Task: estimate the r2SCAN result for HfTiNbN₃ (P3̄m1, No. 164) (ε_[0001] = +1.5%, uniaxial).
Answer: atomic volume 10.7 Å³/atom

Q: What does MACE-MPA-0 (machine-learned potential) give for ScCuTi2O6 (I-42m) (remark: without LO-TO splitting)?
A: The ω_max(Γ) is 835 cm⁻¹.

Task: estimate the PBEsol result for IrAgCd₄Ga₂ (R3m, No. 160).
Answer: computed band gap 0.00 eV

Q: What does LDA+U give for a two-dimensional structure of CdH₂O₂?
A: The effective mass of electrons is 0.43 m_0.

Task: estimate the r2SCAN result for Al4HfC4 (P-3m1).
Answer: density of states within about 0.4 eV of the Fermi energy 0.096 states/eV per atom

Q: What does PBEsol give for Sn₃GeSi₂N₈ (Imm2, No. 44) ((010) in-plane biaxial strain of -2.4%)?
A: The atomic volume is 10.6 Å³/atom.

Task: estimate the r2SCAN result for TaMoCN (P6̄, No. 174).
Answer: computed band gap 0.00 eV

Task: estimate the PET-OMAD-S (machine-learned potential) result for NiSi2 (Fm-3m) (-4.5% uniaxial strain along [001], other dimensions held).
Answer: E(ε) − E(0) 19.69 meV/atom and longitudinal stress in uniaxial tension (+) or compression (−) -11.12 GPa

Task: estimate the PET-OMat-S (machine-learned potential) result for Ta6VSiC4 (P-6m2).
Answer: Hill shear modulus 93.83 GPa, Hill Young's modulus E_H 248.9 GPa, elastic tensor component C11 375.7 GPa, elastic tensor component C12 181.5 GPa, elastic tensor component C13 162.9 GPa and elastic tensor component C33 386.8 GPa

Q: What does vdW-DF-C09 give for W₃Fe (R3̄m, No. 166)?
A: The net magnetic moment μ is 0.54 Bohr magnetons per atom.

Q: What does PBE+D3(BJ) give for Al₃B₃As₄P₂ (Amm2, No. 38) (remark: doubtful: the gap is so narrow that the bands may be inverted)?
A: The effective mass of electrons is 0.54 m_0.

Q: What does SevenNet-0 (machine-learned potential) give for CuSbOSe (R3m, No. 160)?
A: The atomic volume is 18.8 Å³/atom.